## AlN, hafnium substituting for aluminum next to magnesium substituting for aluminum, charge -1, spin 1/2, about Cs symmetry, nucleus: Al with 4 N at 1.89 to 1.93 Å, 2.98 Å from the atom with the most spin, mean of 2 alike
PBEsol on HSE06 geometries results
remark: the isotropic part lacks core polarization
isotropic hyperfine parameter a for ²⁷Al: 24.8 MHz
²⁷Al anisotropic hyperfine constant b (A∥ = a + 2b): 6.80 MHz

## alpha-Al2O3 (R-3c, #167), selenium substituting for oxygen, charge +1, spin 1/2, about C2 symmetry, nucleus: Al with 5 O at 1.76 to 2.12 Å and 1 Se at 2.33 Å, 2.33 Å from the atom with the most spin, mean of 2 alike
HSE06 results
remark: this charge is never the stable one; the isotropic part lacks core polarization
isotropic hyperfine parameter a for ²⁷Al: 9.63 MHz
²⁷Al anisotropic hyperfine constant b (A∥ = a + 2b): 3.48 MHz